Q: What does r²SCAN give for La2TiGeO7 in Cmc21 (remark: doubtful)?
A: The m_h* (harmonic average over directions) is 4.491 m_e.

Q: What does r²SCAN give for SrSiVSbO8 in P3 (remark: doubtful)?
A: The m_h* (harmonic average over directions) is 3.002 m_e.

Q: What does HSE give for HgBi2O4 in C2/m (remark: doubtful)?
A: The m_h* (harmonic average over directions) is 3.480 m_e.

Q: What does vdW-DF-C09 give for K2CdTiO4 in I-4 (+2.25% shear strain between [001] and [110]) (remark: doubtful)?
A: The m_h* (harmonic average over directions) is 5.451 m_e.

Task: estimate the r2SCAN+rVV10 result for C10H22Cl4Se2Sn in C2/c (remark: doubtful).
Answer: m_h* (harmonic average over directions) 8.559 m_e

Task: estimate the LAK result for TaVO5 in Pmc2_1 (+3% biaxial strain in the (001) plane) (remark: doubtful).
Answer: m_h* (harmonic average over directions) 5.434 m_e

Q: What does GGA-PBEsol give for YAgSSe in P2_1?
A: The m_h* (harmonic average over directions) is 0.483 m_e.

Task: estimate the AM05 result for Ba2CdPBi in Cmc2_1.
Answer: m_h* (harmonic average over directions) 0.138 m_e

Task: estimate the PBEsol+D3 result for B3 MgSe.
Answer: m_h* (harmonic average over directions) 0.505 m_e

Task: estimate the MS1 result for SnGeSi4 in Cm.
Answer: m_h* (harmonic average over directions) 0.205 m_e

Task: estimate the GGA-PBEsol result for Mg4ZnSSe4 in P1 (-2% uniaxial strain along [001]).
Answer: m_h* (harmonic average over directions) 0.500 m_e, energy relative to the unstrained structure 1.531 meV atom⁻¹ and longitudinal stress in uniaxial tension (+) or compression (−) -0.958 GPa

Q: What does optB88-vdW give for Ba2Mg2AsSbF2 in P4mm (remark: doubtful)?
A: The m_h* (harmonic average over directions) is 0.483 m_e.